Calculated properties

ωB97M-V//ωB97X-D3(BJ) gives gaseous Rh(iPr-amd)(CO)2 (name: dicarbonyl(N,N'-diisopropylacetamidinato)rhodium) an E(cation//cation) − E(cation//neutral) of -0.32 eV.

ωB97M-V//ωB97X-D3(BJ) gives gaseous BiMe2 (name: dimethylbismuth) an E(cation//cation) − E(cation//neutral) of -0.04 eV and an anion relaxation energy (E_relaxed − E_neutral geometry) of -0.05 eV.

ωB97M-V//ωB97X-D3(BJ) gives gaseous PtOF (name: fluorooxoplatinum) (remark: a ground state's spin is unsure; spin-contaminated) an E(cation//cation) − E(cation//neutral) of -0.29 eV.

ωB97M-V//ωB97X-D3(BJ) gives gaseous FeCpCl (name: chloro(cyclopentadienyl)iron) (remark: a ground state's spin is unsure; spin-contaminated) an E(cation//cation) − E(cation//neutral) of -0.17 eV.

ωB97M-V//ωB97X-D3(BJ) predicts that gaseous SnH3(OH) (name: trihydrido(hydroxo)tin) has an E(cation//cation) − E(cation//neutral) of -0.46 eV.

ωB97M-V//ωB97X-D3(BJ) predicts that gaseous Mo(allyl) (name: (allyl)molybdenum) has an E(cation//cation) − E(cation//neutral) of -0.60 eV.

ωB97M-V//ωB97X-D3(BJ) gives gaseous W(tBu)Cl5 (name: (tert-butyl)pentachlorotungsten) an energy of the optimised, rearranged cation relative to the vertically ionised molecule of -2.86 eV and an anion relaxation energy (E_relaxed − E_neutral geometry) of -0.34 eV.

ωB97M-V//ωB97X-D3(BJ) gives gaseous CCl3O (name: trichloromethoxy radical) an energy change of the cation on relaxation from the neutral geometry (cation consists of weakly bound fragments) of -3.28 eV and an anion relaxation energy (E_relaxed − E_neutral geometry) of -1.07 eV.

ωB97M-V//ωB97X-D3(BJ) predicts that gaseous ZrCl3(NHtBu) (name: (tert-butylamido)trichlorozirconium) has an E(cation//cation) − E(cation//neutral) of -0.62 eV and an anion relaxation energy (E_relaxed − E_neutral geometry) of -0.46 eV.

ωB97M-V//ωB97X-D3(BJ) gives gaseous CuH (name: copper monohydride) an E(cation//cation) − E(cation//neutral) of 0.01 eV and an anion relaxation energy (E_relaxed − E_neutral geometry) of -0.01 eV.

ωB97M-V//ωB97X-D3(BJ) predicts that gaseous PdS (name: palladium monosulfide) has an E(cation//cation) − E(cation//neutral) of -0.01 eV and an anion relaxation energy (E_relaxed − E_neutral geometry) of -0.03 eV.

ωB97M-V//ωB97X-D3(BJ) gives gaseous Sb(OH)3 (name: trihydroxoantimony) an E(cation//cation) − E(cation//neutral) of -0.66 eV.